{"compound": "Gd2OSe2", "space_group": "Pnma", "method": "r²SCAN and PBEsol", "static ε_r": 19}